* Mn at the Σ9 (114)[1-10] symmetric tilt grain boundary in bcc Mo, one solute atom per 0.84 nm²: r²SCAN (remark: only its sign was checked against measurements) Rice-Wang change in cleavage work per impurity atom (negative when embrittling), impurity at its minimum-energy site on either cleaved surface -0.54 eV, W<sub>sep</sub>(segregated) − W<sub>sep</sub>(clean), solute at the lowest-energy site on either fracture surface -0.10 J/m2
* gas-phase reaction Al(iPr-amd)Cl2 → Al(CH3)Cl2 + CH3CH(CH3)NCNCH(CH3)CH3, iPr-amd: N,N'-diisopropylacetamidinate: r2SCAN+rVV10//PBE0-D3(BJ) (remark: not checked against measurements) molar reaction enthalpy at 298 K 281.2 kJ/mol
* bare Cu(111), reaction [CH2O3S]H* + RuO4 → [CH2O3S]ORuO2(OH)* at a full inhibitor layer of methanesulfonic acid (bound by MeSO3H → CH3SO3* + ½ H2; 5.4 per nm²), 1.48 nm² cell, gas at 10 Pa: transition-state theory on optB88-vdW//r2SCAN+rVV10 (remark: not checked against measurements; an unconfirmed saddle; the reference layer relaxed to a lower form; with estimated vibrations) log10 of the reverse rate constant in s⁻¹ at 250 °C -4.4, log10 of the reactive sticking coefficient at 250 °C -12.1
* quartz (silica) (#154), C-C pair (C<sub>O</sub>–C<sub>O</sub>), charge -1, spin 1/2, about C1 symmetry, nucleus: Si with 3 O at 1.63 to 1.66 Å and 1 C at 1.80 Å, 2.83 Å from the atom with the most spin: HSE06 (remark: the isotropic part lacks core polarization) ²⁹Si Fermi contact term 26.2 MHz, ²⁹Si anisotropic HFCC A<sub>aniso</sub> (A∥ = A<sub>iso</sub> + 2A_aniso) -2.72 MHz
* CH3C(CH2)OH adsorbed on Rh(211): detailed balance with unit sticking on r2SCAN+rVV10//rev-vdW-DF2 (remark: the same calculation in rev-vdW-DF2 missed its lab check on binding energies; the slab's lower magnetic state isn't used) log10 of the rate constant for desorption in s⁻¹ at 200 °C -4.2, log10 of the rate constant for desorption in s⁻¹ at 300 °C -0.4, log10 of the rate constant for desorption in s⁻¹ at 400 °C 2.2
* (2×1)-reconstructed Si(100) surface with each dimer atom capped by one Cl, Cl atom (bonded to Al; one of 3 alike) of intact adsorbed AlCl3, surface coverage 0.85 nm⁻²: PBEsol ΔSCF on r2SCAN+rVV10 geometries (remark: its lab check passed, but had no case like this) Cl 2p3/2 core-level binding energy (CLBE, from the surface's pre-adsorption vacuum level, aligned to one measured peak) 204.14 eV
* unimolecular decomposition of SiCl<sub>2</sub>Br(g) to SiClBr(g) and Cl(g): B2GP-PLYP-D3(BJ)//ωB97X-D3(BJ) (remark: not checked against measurements) BDE(0 K) 2.85 eV
* clean (010) surface of orthorhombic NiSi (Pnma, b < a and b < c), HfCl4 adsorbed, A = 1.13 nm² per cell: r2SCAN+rVV10 (remark: includes a rearrangement of the surface; the slab has a lower form) nearest-neighbour distance from the molecule's Cl to surface Si 2.19 Å, nearest-neighbour distance from the molecule's Hf to surface Si 2.78 Å, nearest-neighbour distance from the molecule's Cl to surface Ni 2.28 Å, max. Δd/d<sub>0</sub> of the molecule's Hf-Cl bonds on adsorption 15 %, net Bader charge of the adsorbed molecule -0.44 e